At the vdW-DF3-opt2 level, Zr2MoGe2(100) surface (P4/mbm) (6.8 Å film) (remark: doubtful: it includes the strain energy of another functional's geometry) shows a γ_surf of 2.46 J/m2. According to GGA-PBEsol, the neutral Al vacancy (5-fold site) in ordered LaZn2Ga0.5Al1.5 (P-4m2) (30-atom cell) has a density of states within about 0.4 eV of the Fermi energy of 0.423 states/eV per atom. At the GGA-PBEsol level, Pd3Tl2S2 (R-3m) shows a density of states within about 0.4 eV of the Fermi energy of 0.504 states/eV per atom, a G_VRH of 19.37 GPa, a VRH Young's modulus of 53.23 GPa, a stiffness matrix element C11 of 96.99 GPa, a stiffness matrix element C12 of 67.79 GPa and a stiffness matrix element C13 of 48.25 GPa. As measured, Ag2WO4 (phase not stated) has a formation enthalpy of -221.2 kcal/mol (298 K). At the MS2 level, gamma-silver tungstate (remark: doubtful: it includes the strain energy of another functional's geometry) shows a formation energy from the elements of -1.18 eV/atom. At the HSE level, a neutral Sn vacancy (site 1 of 2) in MgIn12Sn3 (P4/mmm) (32-atom cell, from the pure elements) (remark: doubtful: it includes the strain energy of another functional's geometry) shows an E_form of 0.11 eV. According to HISS, Sr5Al6 (P-6m2) has a density of states within about 0.4 eV of the Fermi energy of 0.501 states/eV per atom. At the r²SCAN level, ordered Sc6IrTe0.5Se1.5 (P-6) shows a density of states within about 0.4 eV of the Fermi energy of 0.955 states/eV per atom and an energy of mixing ΔE_mix (reference states: Sc6IrTe2 and Sc6IrSe2, both in space group P-62m) of 5.883 meV/atom. At the MACE-MPA-0 (machine-learned potential) level, Mn12Si3Ge (Pm-3m) shows a bulk modulus K of 149 GPa. According to HISS, FrKI2 (R-3m) has a calculated smallest valence-to-conduction band gap at the same k-point of 4.925 eV and a m_h* (harmonic average over directions) of 1.202 m_0. At the DFT-LDA level, bulk Janus 2H-MoSSe shows a volume per atom of 18.2 Å³ per atom. According to r²SCAN, W substituting for Ge in GeSe2 (I-42d) (1 in 10) has a substitutional energy of 1.12 eV. At the MS-B86bl level, AgPtCuAl5 (Cmcm) (remark: doubtful: it includes the strain energy of another functional's geometry) shows a formation energy from the elements of -0.28 eV/atom. According to rVV10, the neutral Te vacancy (site 5 of 6) in HfZrPtTe6 (P3m1) (36-atom cell, from the pure elements) has an E_form of 1.58 eV. According to DFT-LDA, a film with its surfaces parallel to the (010) planes of PbS2 (lead(IV) sulfide) (about 10 Å thick, with Mn for the outermost Pb) has a work function φ of 5.20 eV. According to r²SCAN, Ti5Mo (P-1) has a density of states within about 0.2 eV of the Fermi energy of 1.125 states/eV per atom. In experiments on undoped Al2SiO5 (kyanite, P-1), the band gap is 9.4 eV (300 K, normal-incidence specular reflectance). At the HSE level, Bi incorporated on the Al sublattice (site 4 of 4) in kyanite (Al2SiO5) (P-1) (1 in 8) shows a calculated maximum bandgap in the neighbourhood of the Fermi energy of 5.218 eV and a calculated occupied-unoccupied gap of 5.218 eV. According to r²SCAN+SOC, ordered TiTa0.5Nb0.5C2 (P4mm) has a density of states within about 0.2 eV of the Fermi energy of 0.248 states/eV per atom. According to EAM (force field), Fe3Co3Pt2Ni2 (P4mm) (remark: doubtful: it relaxed to a cell whose proportions differ from the given one's by over 8%) has a stiffness matrix element C44 of 114.3 GPa, a ν (Hill average) of 0.368, a longitudinal sound velocity v_l (polycrystalline) of 4.772 km/s, a transverse wave speed c_T in a polycrystalline solid of 2.184 km/s and a Debye temperature derived from elastic moduli of 323.3 K. At the DFT-LDA level, Ta3In2Se6(10-11) surface (R32) (10.1 Å film) (remark: doubtful: it includes the strain energy of another functional's geometry) shows a γ_surf of 1.10 J/m2. According to HSE, NbNi2 (Fd-3m) has a density of states within about 0.4 eV of the Fermi energy of 1.143 states/eV per atom. At the PET-OMAD-S (machine-learned potential) level, Cd substituting for Au in CaAu2In (Fm-3m) (1 in 16) shows a substitutional energy of 0.46 eV. According to HISS, a neutral Pt antisite on the La site in La2Pt4AuSn3 (P-4m2) (30-atom cell) has a density of states within about 0.4 eV of the Fermi energy of 0.443 states/eV per atom. According to r²SCAN, Pt8PdCu2(100) surface (C2/m) (13.4 Å film) has a calculated band gap of 0.00 eV. According to HISS, CaSn2Se3(010) surface (C2/m) (12.7 Å film) (remark: doubtful: it includes the strain energy of another functional's geometry) has a γ_surf of 0.36 J/m2. At the GGA-PBEsol level, the neutral Ti vacancy in LaTiSb2 (P4/nmm) (32-atom cell, from the pure elements) shows an E_form of 1.54 eV. According to HSE, a film with its surfaces parallel to the (110) planes of RhCu4Al5 (about 9 Å thick ({310} on the underlying cubic axes), with Ag for the outermost Cu) has a calculated band gap of 0.00 eV. At the HSE level, Ru incorporated on the Ir sublattice in TiFeIrGa (F-43m) (1 in 8) shows a calculated maximum bandgap in the neighbourhood of the Fermi energy of 1.213 eV and a calculated occupied-unoccupied gap of 0.000 eV. At the DFT-LDA level, Sc2MoSi2(100) surface (P4/mbm) (13.3 Å film) shows a density of states within about 0.2 eV of the Fermi energy of 0.806 states/eV per atom. At the DFT-LDA level, the (010) face of Si (silicon) (P21/m) (3.8 Å film, hydrogen-capped) (remark: doubtful: it includes the strain energy of another functional's geometry) shows an E_surf with the bulk solid and H2 molecules as reference states of 0.060 J/m2. According to r²SCAN, B incorporated on the C sublattice (site 2 of 2) in Hf8C3N2 (C2/m) (1 in 6) has a density of states within about 0.4 eV of the Fermi energy of 0.371 states/eV per atom. At the PET-OMAD-S+D3(BJ) (machine-learned potential) level, the neutral Se vacancy in ordered Mg0.5Cd0.5S0.75Se0.25 (Cmmm) (32-atom cell, from the pure elements) shows an E_form of 2.83 eV. At the AM05 level, a neutral S interstitial in Sr3SSe2 (P-3m1) (24-atom cell) shows a calculated maximum bandgap in the neighbourhood of the Fermi energy of 2.189 eV and a calculated occupied-unoccupied gap of 2.189 eV.